| Formula | Space group | Theory | Result |
|---|---|---|---|
| Ba4In3Ga | Pmm2 | r²SCAN | Ba 5p orbital occupancy per atom 6.0; band center ε_5p − EF of occupied Ba states -14.20 eV; In 5s orbital occupancy per atom 1.5; band center ε_5s − EF of occupied In states -5.05 eV; In 5p orbital occupancy per atom 2.8; band center ε_5p − EF of occupied In states -1.28 eV |
| SrLaPd4In2 | P-6m2, #187 | r²SCAN | incompressibility 64 GPa |